Crystal; Symmetry; System; Method; Remark; Result
amorphous multicomponent oxide with In, Ga and Zn cations in a mole ratio of 3:2:1; -; "O atom (bonded to 2 In and 1 Ga; 2.89 Å from the defect) at an O vacancy holding one H (charge -1; as H on metal; the missing O was bonded to 2 In and 2 Ga; nearest metals Ga at 1.6 Å, In at 2.1 Å, Ga at 2.2 Å, In at 2.8 Å and Zn at 3.4 Å)"; r²SCAN; "such values missed their lab check; a learned potential made the glass; it may ionize in a larger cell; metals trap two of the electrons, and in HSE06 such forms are almost never as stable as charge +1"; "oxygen-17 quadrupolar coupling C_Q 4.51 MHz; EFG asymmetry parameter η 0.33"
reaction Ru(CH2CHCHCH2)(PhEt)* → Ru(CH2CHCHCH2)* + PhEt* on Ru(0001) precovered with 7.5 CO per nm²; -; 1.59 nm² cell, PhEt: ethylbenzene; harmonic transition-state theory on rev-vdW-DF2; "this method missed its lab check on clean surfaces' barriers; an adsorbate's ring lies on the surface, and has nearly left its metal; an adsorbed state may be short-lived; may be too fast, as any rise to the separated fragments isn't counted"; "log10 kf(200 °C) in s⁻¹ 9.5; log10 kf(300 °C) in s⁻¹ 10.2; log10 kf(400 °C) in s⁻¹ 10.7"
α-gallia; -; magnesium interstitial, charge +2, no free-carrier scattering, 1e20 defects/cm³, averaged over directions; PBEsol (partly with r2SCAN force constants) + T-matrix and Boltzmann transport; "the same calculation in r2SCAN missed its lab check on dopants that give free carriers; the defect's scattering is probably a little low"; "reduction in lattice thermal conductivity at 300 K 19 %; excess thermal resistivity at 300 K 15 m K/kW"
fluorinated bixbyite Y2O3(111) with a bridging fluorine density of 3.1 × 10¹⁴ cm⁻²; -; "surface Y atom (bonded to 5 O, and to O of the adsorbate; 1.4 Å below the adsorbate-free surface's top heavy atom) beside reacted acetylacetone (enol) (split into C5H7O2 (on Y) and H (on O)), coverage 0.52 per nm²"; r2SCAN ΔSCF on r2SCAN+rVV10 geometries; "its lab check passed, but had no case like this; other products may be lower; less sure for a transition metal in a compound"; "Y 3d5/2 chemical shift referenced to the substrate's own Y 3d5/2 line 0.46 eV; initial-state term of ΔEB(Y 3d5/2) relative to the substrate line 0.47 eV; Y 3d5/2 XPS shift due to final-state effects, measured from the substrate's own peak -0.01 eV"
bare Si(100), with buckled dimers (p(2×2)); -; "surface Si atom (bonded to 3 Si, and to Ta of the adsorbate; 0.2 Å below the adsorbate-free surface's top heavy atom) beside reacted Ta(NtBu)(NEt2)3 (split into C12H29N3Ta (on Si) and C4H10N (on Si)), coverage 0.42 per nm²"; r2SCAN on r2SCAN+rVV10 geometries; other products may be lower; "ground-state partial charge on Si from Bader analysis -0.32 e; net Bader charge of the core-ionized silicon atom, core-hole charge included -1.27 e"
rhodium silicide (RhSi); Pnma; bound S–vacancy pair, with the vacancy on the Rh site,, S next to 4 Si and 1 Rh; RPBE on rescaled r2SCAN geometries; not checked against measurements; "interstitial S–vacancy binding energy without zero-point correction (positive = attractive) 3.28 eV; vacancy trap binding energy for the sulfur interstitial (attraction positive, r2SCAN ZPVE included) 3.31 eV"
HCO adsorbed on the Mo(110) surface precovered with 6.2 × 10^14 I atoms/cm²; -; 1.12 nm² cell; rev-vdW-DF2; -; "minimum adsorbate–surface C–Mo distance 2.12 angstrom; minimum adsorbate–surface O–Mo distance 2.14 angstrom; d(C–H) in the adsorbate 1.10 angstrom; d(C–O) in the adsorbate 1.41 angstrom"
Si3Ge:Ga (P-4m2, [Ga] = 2.5×10²⁰ cm⁻³, 0.694% of Si sites); -; ordered alloy, periodic array of neutral dopants, site beside 2 Si and 2 Ge, at the undoped r2SCAN lattice, site symmetry mm2, no spin-orbit coupling; LAK on r2SCAN geometries; "not checked against measurements; another form is close in energy, and other methods may prefer it"; p/NA 1
one Zn atom replacing an Ni atom in the topmost plane of the spin-polarized, ferromagnetic Ni(100) surface; -; -; rev-vdW-DF2; this method missed its lab check on pure metals; "formation energy of substitutional Zn on the Ni site, referenced to solid Zn and ferromagnetic solid Ni -1.01 eV; segregation energy relative to the equivalent site 5.2 Å below the surface (negative if this site is favored) -0.56 eV"
HfB2; P6/mmm; added Re atom, having taken the site of one B, which it pushed off; r²SCAN; -; "atomic magnetic moment of rhenium 0 μ_B; relaxation volume 32.3 Å^3; minimum Re-B distance 2.01 angstrom"
amorphous In2O3; -; "O atom (bonded to 4 In; 2.94 Å from the defect) at an O vacancy holding one H (charge +1; as H on metal; the missing O was bonded to 4 In; nearest metals In at 1.9 Å, In at 2.2 Å, In at 2.2 Å, In at 2.7 Å and In at 3.4 Å)"; r²SCAN; "not checked against measurements; a learned potential made the glass; without the cell's charged background, about 0.2 eV higher per unit of positive charge; with the core hole its sign may differ"; "O 1s XPS binding energy shift (initial-state approximation) referenced to the mean of all O sites in the defect-free film 0.17 eV; O 1s BE shift (initial state only, same atom, defective minus pristine) 0.02 eV"
bare C54-TiSi2(001); -; "O atom (bonded to C; O-C 1.15 Å; one of 2 alike) of intact adsorbed Mo(CO)6, coverage 0.64 per nm²"; r2SCAN+rVV10; "the thin slab distorts; the surface is metastable, as it has a lower form; at best metastable, as a reacted form is lower"; height above the topmost non-hydrogen atom of the adsorbate-free surface 4.3 angstrom
(001)-oriented monoclinic HfO2 between (001)-oriented Ti3AlC electrodes; -; "Ti atom (bonded to 1 H at 1.81 Å, 1 C at 2.16 Å and 3 Al at 2.67 to 2.83 Å; bonded to the added H; in the electrode's outer plane) at H on O's site (1.6 Å into the monoclinic HfO2(001) from the electrode's outer plane) in a stack"; LAK ΔSCF on r2SCAN geometries; "atoms' shifts narrowly missed their lab check; one small model of the interface; the stack's own moments are left out"; "Fermi-level-referenced Ti 2p3/2 binding energy (calibrated with one measured line) 454.40 eV; Ti 2p core-level shift relative to the mean binding energy inside the defect-free electrode 0.28 eV"
hafnium mononitride (HfN); Fm-3m; migration of the phosphorus interstitial, at rest P takes a site of N and pushes that atom out; RPBE on rescaled r2SCAN geometries; "not checked against measurements; the small cell strains the interstitial, raising its energy; the small cell strains the saddle, raising its energy"; "3D migration energy barrier Em without zero-point correction 2.89 eV; 3D diffusion barrier with r2SCAN zero-point correction 2.86 eV"
vanadium aluminum carbide (V2AlC); P6_3/mmc; lithium interstitial; r²SCAN; -; "atomic magnetic moment of lithium 0 μ_B; relaxation volume 9.2 Å^3; minimum Li-Al distance 2.09 angstrom; minimum Li-V distance 2.69 angstrom"
second TS in the oxidation of the Ga-P linkage of the Ga(OH)2(H2O)-PH2 GaP cluster by H2O2 in aqueous solution; -; "4 further explicit waters, etchant at 1 mol/L, multistep oxidation; at this point: 2 H transfers"; ωB97M-V/SMD//B3LYP-D4; -; "Ga-P Wiberg bond order (bond to the leaving group) 0.77; charge of the central Ga in Knizia's intrinsic atomic orbital scheme 1.15 e; IAO partial charge of the leaving phosphorus atom 0.04 e"
ZnF2(101) slab; -; reaction Zn* + F* + Al(CH3)3(g) → Zn(CH3)* + AlF(CH3)2(g) at a top Zn atom (originally bonded to 5 F), 1.32 nm² cell; RPBE//r2SCAN+rVV10; not checked against measurements; ΔE of ligand uptake -0.23 eV
entrance-channel complex of the gas-phase Nb(CH3)3Cl2 + SiH3N(CH3)2 → Nb(N(CH3)2)(CH3)3Cl + SiH3Cl exchange reaction; -; singlet; ωB97M-V//ωB97X-D3(BJ); not checked against measurements; enthalpy relative to the separated reactants at 298 K -17.0 kJ mol⁻¹
rock-salt MgO co-substituted on the Mg site by 1 Ga and 1 Li in 16 formula units; -; lowest arrangement found, stress-free, space group I4/mmm, pseudocubic axes a ≤ b ≤ c; PBEsol on r2SCAN+rVV10 geometries; not checked against measurements; "mean Born dynamical charge of gallium in the a direction 3.03 e; mean Born effective charge Z*bb of Ga 3.03 e; average Born effective charge of Ga along the c axis 2.87 e; mean Born dynamical charge of oxygen in the a direction -1.98 e; mean Born effective charge Z*bb of O -1.98 e; average Born effective charge of O along the c axis -1.97 e"
SiH3SiH2 at Si-terminated MoSi2(112) (tetragonal polymorph) precovered by 2.4 (CH3)3CN per nm²; -; 1.65 nm² cell; rev-vdW-DF2; -; "Bader charge on the adsorbate (net) -0.13 e; Δφ on adsorption 0.25 eV; highest-frequency harmonic mode of the adsorbate 2151 cm⁻¹"
van der Waals heterobilayer of MgBr2 on HfSe2, antiparallel, with an interlayer shift halfway between AbC AcB and AbC BaC stacking; -; sites lettered from the bottom, anions in capitals, strained to a common lattice; rev-vdW-DF2; not checked against measurements; electrostatic potential difference (vacuum above minus vacuum below) 110.9 mV
migration of the complex of substitutional S and a vacancy on Ir sites along the Σ3 (112) symmetric tilt grain boundary about [1-10] in CsCl-structured IrAl; -; -; RPBE; not checked against measurements; defect formation energy at the boundary minus that of the same defect in bulk IrAl -0.87 eV
3C-gallium(III) phosphide; -; pair made of a hydrogen interstitial and a gallium vacancy defect, charge 0, spin 1, about C3v symmetry; PBEsol on HSE06 geometries; -; "summed spin population Σρ(Ga) 0.23 electrons; summed spin population Σρ(H) 0.03 electrons; summed spin population Σρ(P) 1.74 electrons"
m-zirconium oxide; -; cobalt interstitial, in the lowest form on its migration path; r²SCAN; "a rival form or path lies close; not checked against measurements"; "defect relaxation volume in charge state +3 at EF = E_VBM 6.6 Å^3; relaxation volume in charge state +3 with the Fermi level at the conduction band minimum 7.0 Å^3"
second intermediate of Ga-As bond breaking in the aqueous etching of GaAs by HBr (modeled with the Ga(OH)2(H2O)-AsH2 cluster); -; "3 further explicit waters, etchant at 1 mol/L, its parts already together, a path on which the metal first binds the new group; at this point: with the bond whole and a new group other than water on the metal"; B3LYP-D4/C-PCM; -; "distance between the central Ga and the leaving As 2.793 angstrom; angle between the newly formed bond and the leaving-group bond 92 °"
C on an interstitial site of the Si-terminated NiSi2(111) / N-terminated TiN(111) coincidence interface; -; one solute atom per 0.88 nm², matched at 7:12 surface cells, rotated by 10.9°, TiN strained by -2.8% and -2.8%; r²SCAN; "this method missed its lab check; an idealized interface, with no sites tried inside the TiN; the conductor would break within itself first; the fracture surfaces are metastable"; "Rice-Wang change in work of separation per solute atom, solute on the NiSi2 fracture surface (negative if embrittling) -0.31 eV; ΔW_sep/A, solute on the NiSi2 fracture surface -0.06 J/m^2"
beta-silicon nitride; P6_3/m; pair made of a hydrogen interstitial and a germanium-for-silicon substitution, net spin 1 μB at charge 0 and 0 μB at charge -1; r2SCAN + one-dimensional multiphonon theory with HSE06 coupling; "it has rearranged away from the named sites; one charge is never the lowest (negative U); other routes probably dominate; such values missed their lab check badly, and real capture can be far faster"; hole-capture cross section of the -1 charge state at 300 K, direct multiphonon process 1.7e-15 cm²
one Y atom on free-standing monolayer 1H-MoSe2 with a vacancy of one Mo and all its six Se neighbours; -; -; rev-vdW-DF2 on r2SCAN+rVV10 geometries; "not checked against measurements; the empty opening is metastable; leaving the opening costs more; this method shows no barrier at that structure"; out-of-plane migration barrier through the layer from the landing site -0.02 eV
hydrolysis of the Si-Si bond in Si(OH)3-SiH(SiH3)2 (a cluster model of silicon) in aqueous solution; -; 3 further explicit waters, in pure water, associative path; LC-ωPBE-D3(BJ)/SMD//B3LYP-D4; this method missed its lab check; "effective activation Gibbs energy at 25 °C (maximum rise above the lowest preceding minimum, reactants included) 98.4 kJ mol⁻¹; log10 of the reaction rate per bond in 1/s from the Eyring equation for pure water at 25 °C -4.4"
bare monoclinic HfO2(001); -; C atom (bonded to H and 2 O, and to O of the surface) of intact adsorbed HCOOH, coverage 0.95 per nm²; r2SCAN ΔSCF on r2SCAN+rVV10 geometries; "its lab check passed, but had no case like this; the surface is metastable, as it has a lower form; at best metastable, as a reacted form is lower; a bond of the surface opens"; BE(C 1s) relative to E_vac of the surface prior to adsorption (single-line experimental calibration) 295.21 eV
partially F-terminated AlN(0001) (three F to every four top Al atoms); -; "surface Al atom (bonded to F and 2 N, and to F of the adsorbate; 1.8 Å below the adsorbate-free surface's top heavy atom) beside reacted CF2 (split into C (on Al and N) and 2 × F (on Al)), coverage 1.00 per nm²"; PBEsol ΔSCF on r2SCAN+rVV10 geometries; "its lab check passed, but had no case like this; the slab has an unscreened polarization field; the slab's own field lowers the top's lines by roughly 0.55 eV against the substrate's; its calibration, in a metal, may not carry over; other products may be lower"; BE(Al 2p3/2) relative to E_vac of the surface prior to adsorption (single-line experimental calibration) 80.59 eV
gas-phase dissociation Nb(O)HEt2⁺ (rearranged) → Nb(O)HEt⁺ + C2H5; -; -; ωB97M-V//ωB97X-D3(BJ); not checked against measurements; energy change on dissociation at 0 K 2.91 eV